DD-RSH-CAM gives a Be atom occupying an Al lattice site in ordered In₀.₂₅Al₀.₇₅P (P-43m) (chemically ordered alloy) (remark: this charge state isn't settled) a shortest Be–P separation, defect charge 0 of 2.22 angstrom and an off-center distance of the Be dopant, charge state 0 of 0.01 angstrom.